First-principles data

Task: estimate the HSE03 result for a nanosheet of triclinic PdSe6I2 [P-1] (thickness of 2 layers).
Answer: computed band gap Eg 1.71 eV

Q: What does r2SCAN give for a V_Co (q = 0) center (site 1 of 2) in tetragonal Sc-Co-Ga compound Sc4Co3Ga [P4/mmm] (supercell size: 32 atoms)?
A: The electronic DOS in a window of about ±0.4 eV centered on the Fermi energy is 0.468 states/eV per atom, the spin polarization ratio near the Fermi energy is 5.86 % and the maximum local spin moment is 1.332 μ_B.

Task: estimate the HSE06 result for a P_As (q = 0) center in monoclinic Al5P4As [Cm] (supercell size: 50 atoms).
Answer: mean outward displacement of first-shell atoms from the defect site -0.061 Å and maximum host-atom displacement 0.062 Å

Task: estimate the HSE12s result for the (100) facet of monoclinic MgSnFeF6 (magnesium tin iron fluoride) [C2] (d_slab = 5.3 Å) (remark: doubtful: it includes the strain energy of another functional's geometry).
Answer: specific surface energy 0.30 J/m^2

Experiment gives bulk InP (cubic (-43m), F-43m) a band gap of 1.35 eV.
Q: What does HSE06 give for the (100) surface of InP [P42/mnm] (17.9 Å film)?
A: The computed Eg^dir is 1.736 eV.

Q: What does MACE-MPA-0 (machine-learned potential) give for the (010) facet of orthorhombic SrS3 (strontium sulfide) [Aea2] (d_slab = 12.1 Å)?
A: The specific surface energy is 0.26 J/m^2.

Q: What does HSE06 give for a Cu_Fe center in trigonal Fe-Co compound FeCo2 [P-3m1] (substitution level 1/12) (remark: doubtful: the run may have ended in a false, metastable or unconverged electronic or spin state)?
A: The substitution energy E_sub is 0.94 eV.

Q: What does HSE06 give for tetragonal Nb-Pd-Zn compound NbPdZn2(110) [P4/mmm] (d_slab = 6.1 Å) (remark: doubtful: it includes the strain energy of another functional's geometry)?
A: The specific surface energy is 1.75 J/m^2.

Task: estimate the PET-OMat-S (machine-learned potential) result for the (11-20) facet of trigonal Hf3VAl2C2 (hafnium vanadium aluminum carbide) [P3m1] (d_slab = 7.9 Å).
Answer: specific surface energy 2.09 J/m^2

Task: estimate the PBEsol result for rhombohedral Ta-Mo compound Ta4Mo(0001) [R-3m] (d_slab = 9.4 Å).
Answer: specific surface energy 3.49 J/m^2

Q: What does HSE06 give for monoclinic ScIn6AlN8 (scandium indium aluminum nitride) [C2/m]?
A: The computed largest eigenvalue gap in the neighborhood of the Fermi level is 1.675 eV and the computed E_LUMO − E_HOMO is 1.675 eV.

Task: estimate the BEEF-vdW result for a V_Pd (q = 0) center (site 3 of 3) in tetragonal Sr2Pd4GeAs3 [P-4m2] (supercell size: 30 atoms).
Answer: electronic DOS in a window of about ±0.4 eV centered on the Fermi energy 0.518 states/eV per atom